{"compound": "amorphous indium-zinc oxide (1:1 In:Zn)", "system": "O atom (bonded to 1 In and 2 Zn at 1.87 to 2.10 Å), defect-free, quenched sample 4", "method": "DFT (r2SCAN)", "remark": "such values missed their lab check; a learned potential made the glass", "¹⁷O quadrupolar coupling constant C_Q [MHz]": 4.17, "quadrupolar asymmetry": 0.70}
{"compound": "hcp Ru(0001) / 7.3 Cl atoms per nm² / CsCl-type NiAl(110) junction", "system": "listed from the bottom up, matched at 13:7 surface cells, strained by up to 1.1%, close-packed rows parallel", "method": "PBEsol + Landauer transport", "remark": "the same calculation in r2SCAN missed its lab check on sharp joins of pure metals; an idealized interface; a lower structure may exist", "area-normalized resistance [fΩ m²]": 2.37, "⟨R⟩ for electrons impinging from the bottom Ru lead [%]": 81.1, "mean backscattering probability for electrons from the upper NiAl [%]": 69.3, "conductance per area from the Landauer formula [×10¹⁵ S/m²]": 0.3175}
{"compound": "outward diffusion of C at the Rh(111) surface", "system": "1.8 C atoms/nm², from its most stable site 2.15 to 4.3 Å deep to that up to 2.15 Å deep", "method": "rev-vdW-DF2", "overall activation energy (no ZPE) [eV]": 2.18, "ΔE_ZPE (transition state minus initial state) [eV]": 0, "frequency prefactor evaluated at 300 °C [s⁻¹]": 6.9e+12}
{"compound": "gaseous CFClI", "system": "name: chlorofluoroiodomethyl radical", "method": "ωB97X-D3(BJ)", "net atomic charge of carbon in the Hirshfeld scheme [e]": 0.00, "net atomic charge of fluorine in the Hirshfeld scheme [e]": -0.06, "net atomic charge of chlorine in the Hirshfeld scheme [e]": 0.01, "net atomic charge of iodine in the Hirshfeld scheme [e]": 0.06, "Hirshfeld spin population on the C atom": 0.61, "Hirshfeld spin population on the F atom": 0.10}
{"compound": "tetragonal Al3Ti", "space_group": "I4/mmm", "system": "F_Al defect, the 2b Al site, D022 structure", "method": "DFT (r2SCAN)", "Ω_rel (supercell size: 256 sites) [Å^3]": 0.7, "minimum interatomic distance between the defect atom and Ti [angstrom]": 2.10, "displacement of the F defect atom from its site center [angstrom]": 0.57, "QTAIM charge of the F defect atom [e]": -0.85}
{"compound": "isolated Ru adatom on Ru(0001) with in-surface Ir at a concentration of 1/4 ML", "method": "transition-state theory on RPBE with r²SCAN+rVV10's prefactor", "remark": "not checked against measurements; functionals disagree on its spin; the added element's arrangement is assumed", "Γ_hop per path in the easiest direction at 25 °C [s⁻¹]": 9300, "Γ_hop per path in the easiest direction at 100 °C [s⁻¹]": 460000, "Γ_hop per path in the easiest direction at 250 °C [s⁻¹]": 3.9e+07, "Γ_hop per path in the easiest direction at 400 °C [s⁻¹]": 4.6e+08}
{"compound": "gas-phase reaction WF6 + Si(NH2)(OSiH3)3 → W(NHSi(OSiH3)3)F5 + HF", "system": "second reactant: a molecular model of an amino group on oxide; surface modeled: silicon oxynitride", "method": "ωB97X-D3(BJ)", "length of the newly formed W–N bond in the first product [angstrom]": 1.92, "Mayer's bond order for the new tungsten-nitrogen bond in the first-listed product": 1.32, "Hirshfeld atomic charge of tungsten in product 1 [e]": 0.94, "H-F distance (new bond, second product) [angstrom]": 0.93, "H–F Mayer bond order in the second product (new bond)": 0.97}
{"compound": "gas-phase reaction Al(CH3)ClF → AlF + CH3Cl", "method": "optB88-vdW//PBE0-D3(BJ)", "remark": "the same calculation in ωB97M-V missed its lab check on main-group barriers; a bond opens before this saddle, over an unknown barrier", "ΔH‡ at 298 K for one step [kJ mol⁻¹]": 377.4}